DFT results

| Crystal | Space group | System | Functional | Remark | Calculated band gap E_g [eV] | measured |
|---|---|---|---|---|---|---|
| ordered Al0.5In0.5Se | #123 | 1 + 1 superlattice | HSE06 hybrid DFT | - | 0.0 | - |
| Nb3Te | #223 | - | WC | - | 0.0 | band gap 0 eV (A15, a metal, no gap) |
| ordered YSn0.5Ge0.5 | #12 | 2 + 2 superlattice | DFT-LDA | - | 0.0 | - |
| ordered Zr0.5Ti0.5Te2 | #12 | - | HSE06+D3(BJ) | - | 0.0 | - |
| Cl6GeLiNaPb | #146 | - | PBEsol+D3(BJ) | - | 3.7 | - |
| ZrV2Mn | P4/mmm | - | r2SCAN meta-GGA | - | 0.0 | - |
| ordered Ag2Si0.5Ge0.5STe2 | #8 | 1 + 1 superlattice | evGW@r2SCAN | - | 1.0 | - |
| BrCuINa | #156 | - | GW (G0W0 from PBEsol) | - | 2.5 | - |
| Hf4RuW | #123 | - | OFR2 | - | 0.0 | - |
| ordered Ba2SbAs0.5P0.5Sn | #6 | 1 + 1 superlattice | r2SCAN+rVV10 | doubtful: the gap is so narrow that the bands may be crossed or inverted | 0.0 | - |
| Ga2Mn2Se5 | - | 2D sheet | PBEsol+DMFT | not the ground state | 0.7 | - |
| CsCl-type MnRh | - | - | HSE06 hybrid DFT | - | 0.0 | - |
| ordered CaMg2Se1.5S1.5 | #13 | 2 + 2 superlattice | SCAN | - | 2.9 | - |
| AgLiMgY | #25 | 4 + 4 superlattice | r2SCAN-L | - | 0.0 | - |
| CdK4PbSnZn | #8 | - | evGW0@r2SCAN | - | 0.7 | - |
| BaCaOSnSr | #47 | 3 + 3 superlattice | HSE06 hybrid DFT | - | 0.0 | - |
| RuCoCuAl | P4mm | - | HSE06 hybrid DFT | - | 0.0 | - |
| ordered Sn0.5Ge0.5O2 | #65 | 1 + 1 superlattice | HSE06 hybrid DFT | doubtful: two programs disagree under PBEsol | 3.1 | - |
| BaGaNiPd | #11 | 2 + 2 superlattice | optB86b-vdW | - | 0.0 | - |
| AlScTe3 | #44 | 1 + 1 superlattice | r2SCAN meta-GGA | - | 1.7 | - |
| Mo2Nb3TaTi | #166 | 2 + 2 superlattice | HSE06 hybrid DFT | - | 0.0 | - |
| In8TeSeS2 | Pmm2 | 1 + 1 superlattice | HSE06 hybrid DFT | - | 0.0 | - |
| ordered SrSi0.5Ge0.5O3 | #123 | 1 + 1 superlattice | WC | - | 1.0 | - |
| Al2Ru3Ti | #65 | - | MS-B86bl | - | 0.0 | - |